Calculated properties

Crystal  Space group  Case  Functional  Remark  Result
Zr3NbN4  Cmmm, #65  -  DFT (PBE)  -  maximum first-shell Zr–neighbour separation r_max 2.284 Å
Ti7ZrN4  Cm, #8  biaxial ε∥ = -1%, (001) plane  DFT (PBEsol)  -  maximum first-shell Zr–neighbour separation r_max 2.177 Å; (001) out-of-plane strain 1.032 %
TiZr2HfO8  C222, #21  uniaxial strain ε = +0.8% along [001]  DFT (PBEsol)  -  maximum first-shell Zr–neighbour separation r_max 2.162 Å; avg. transverse strain εT -0.339 %
TiZrLaKO6  P2/m, #10  at 4.5 gigapascals  DFT (PBE)  -  maximum first-shell Zr–neighbour separation r_max 2.103 Å; relative volume change -2.639 %
Zr2Hf3C4N  Cm, #8  biaxial ε∥ = -2%, (100) plane  DFT (PBEsol)  -  maximum first-shell Zr–neighbour separation r_max 2.324 Å; (100) out-of-plane strain 1.045 %
Zr2TiPdSi4  Pm  -1.2% biaxial strain in the (001) plane  DFT (PBE)  -  maximum first-shell Zr–neighbour separation r_max 3.299 Å; (001) out-of-plane strain 1.860 %
Hf2Zr4C3N3  C2/m  -2.4% biaxial strain in the (100) plane  DFT (PBE)  -  maximum first-shell Zr–neighbour separation r_max 2.351 Å; (100) out-of-plane strain 1.423 %
TiZrSi2  Pmmn, #59  at 8 gigapascals  DFT (PBEsol)  -  maximum first-shell Zr–neighbour separation r_max 2.976 Å; relative volume change -5.408 %
Ti3ZrO8  C222, #21  -  DFT (PBE)  -  maximum first-shell Zr–neighbour separation r_max 2.126 Å
PtZrGe2  Pmn21, #31  (010)-plane biaxial strain: +3.6%, cell clamped out of plane  DFT (PBEsol)  doubtful  maximum first-shell Zr–neighbour separation r_max 3.202 Å
ZrHfN  Cmmm, #65  -  DFT (PBEsol)  -  maximum first-shell Zr–neighbour separation r_max 2.250 Å
ZrHfO4  Pmmn, #59  uniaxial strain ε = +1.6% along [100]  DFT (PBEsol)  -  maximum first-shell Zr–neighbour separation r_max 2.088 Å; avg. transverse strain εT -0.521 %
ZrPbO3  Pnma, #62  uniaxial strain ε = +1% along [010]  DFT (PBEsol)  -  maximum first-shell Zr–neighbour separation r_max 2.115 Å; avg. transverse strain εT -0.319 %
Ti2ZrBa3O9  Pmm2, #25  biaxial ε∥ = +3.6%, (001) plane  r2SCAN meta-GGA  -  maximum first-shell Zr–neighbour separation r_max 2.225 Å; (001) out-of-plane strain -2.693 %
Hf2ZrSi3N8  P1  -2% biaxial strain in the (010) plane  DFT (PBEsol)  -  maximum first-shell Zr–neighbour separation r_max 2.212 Å; (010) out-of-plane strain 1.435 %
TiZrBa2Se6  Pmm2, #25  at 3 gigapascals  DFT (PBE)  -  maximum first-shell Zr–neighbour separation r_max 2.643 Å; relative volume change -4.854 %
Zr2HfN3  P21/m, #11  uniaxial strain ε = +1% along [100]  DFT (PBE)  -  maximum first-shell Zr–neighbour separation r_max 2.332 Å; avg. transverse strain εT -0.261 %
TiHfZrSr3O9  Amm2, #38  at 10 gigapascals  DFT-LDA  -  maximum first-shell Zr–neighbour separation r_max 2.056 Å; relative volume change -4.811 %
Ti3ZrSi3Ge  Pm, #6  biaxial ε∥ = -0.8%, (001) plane  DFT (PBEsol)  -  maximum first-shell Zr–neighbour separation r_max 2.922 Å; (001) out-of-plane strain 0.727 %
Sn2WZrSe4S4  C2/m, #12  biaxial ε∥ = +1.5%, (100) plane  r2SCAN meta-GGA  -  maximum first-shell Zr–neighbour separation r_max 2.693 Å; (100) out-of-plane strain -1.278 %
Ru3NbZr2Si3  Amm2, #38  uniaxial strain ε = -1% along [010]  DFT (PBEsol)  -  maximum first-shell Zr–neighbour separation r_max 3.034 Å; avg. transverse strain εT 0.337 %
ZrHf3O8  Pmm2, #25  biaxial ε∥ = +1.2%, (100) plane  DFT (PBE)  -  maximum first-shell Zr–neighbour separation r_max 2.086 Å; (100) out-of-plane strain -0.941 %
InNiZr2Li  Cmmm, #65  biaxial ε∥ = -0.5%, (001) plane  DFT (PBE)  doubtful  maximum first-shell Zr–neighbour separation r_max 3.524 Å
Cu2TiZr  Amm2, #38  biaxial ε∥ = +1.6%, (100) plane  DFT (PBEsol)  -  maximum first-shell Zr–neighbour separation r_max 3.169 Å; (100) out-of-plane strain -1.664 %